DFT results

According to r2SCAN+rVV10, the reaction O-Mg(C5H5)* + O3 → O-Mg(C5H5O3)* (oxidant's insertion; following O-H* + MgCp2 → O-Mg(C5H5)* + CpH; the grafted Mg is bonded to one O and two OH of the surface) on hydroxylated MgO(111) with 13.1 μ-OH per nm² (0.91 nm² cell) has a R_C–O (product, shorter of two bonds formed) of 1.43 Å and a bond length d_C–O in the reaction product (longer of two new bonds) of 1.44 Å.